Computed values

compound	symmetry	system	functional	remark	RPBE ΔE_ads(*H) [eV]
CrMn6SnN2	P4/mmm, tetragonal	(001) face	RPBE	relaxed again to a volume 9% smaller than its try's	-0.35